DFT results

Bi2FeAlO6 in C2/m was studied in PBEsol (remark: doubtful), where its magnetic moment equals 0.2 μB per atom.
Within r²SCAN+rVV10, FeAuNi2 in #166 is found to have a magnetic moment of 1.1 μB per atom.
Within PBE, Cu2CoAg in #47 (remark: doubtful) is found to have a magnetic moment of 0.4 μB per atom.
IrCo in #6 (-3% biaxial strain in the (010) plane, other dimensions held) was studied in PBE, where its magnetic moment equals 0.7 μB per atom.
Co4PtGe in P-6m2 was studied in r2SCAN, where its magnetic moment equals 1.2 μB per atom.
Within HSE06, Mg4VN4 in P-43m is found to have a magnetic moment of 0.1 μB per atom.
Within TPSS, WMoCo6 in P-6m2 (+2% uniaxial strain along [11-20]) is found to have a magnetic moment of 0.2 μB per atom.
Within PBEsol, Pr2CuS4 in I4/mmm (at 2 GPa) is found to have a magnetic moment of 0.5 μB per atom.
Within r2SCAN, Mn2SSe in P-6m2 (at 10 GPa) is found to have a magnetic moment of 0.0 μB per atom.
AlVO2Se2 in #187 was studied in LDA+U, where its magnetic moment equals 0.2 μB per atom.
MnFePd6 in #225 (on the lattice of MnFeNi6) was studied in PBEsol, where its magnetic moment equals 1.0 μB per atom.
Within PBEsol, CuVOTe in #129 (+1% biaxial strain in the (001) plane) is found to have a magnetic moment of 0.5 μB per atom.
B2 PdMn was studied in PBEsol (remark: not the ground state), where its magnetic moment equals 2.2 μB per atom.
alpha-titanous chloride in #148 was studied in LDA, where its magnetic moment equals 0.2 μB per atom.
Within PBE, Sc5Ni2In4 in Pbam is found to have a magnetic moment of 0.0 μB per atom.
lithium manganese dioxide in #59 was studied in PBEsol, where its magnetic moment equals 0.0 μB per atom.
Gd3Pt5Pd2As4 in C2/m was studied in PBE+U, where its magnetic moment equals 0.0 μB per atom.
Within PBE+U, MnGa4O7 in Cmcm is found to have a magnetic moment of 0.4 μB per atom.
Within PBE+U, CaNiSi2O6 clinopyroxene (-2% uniaxial strain along [001]) is found to have a magnetic moment of 0.2 μB per atom.
Within PBE+U, Li5Co2Mn5O12 in #5 is found to have a magnetic moment of 1.1 μB per atom.
Within PBE+rVV10L, Ta4Co7Ge6 in Im-3m is found to have a magnetic moment of 0.3 μB per atom.
Within PBE, monoclinic copper difluoride (remark: not the ground state) is found to have a magnetic moment of 0.3 μB per atom.
Fe3Co2Ni in #123 was studied in LDA, where its magnetic moment equals 2.0 μB per atom.
MnNi2Cu in Cmmm was studied in LDA (remark: not the ground state; doubtful), where its magnetic moment equals 0.7 μB per atom.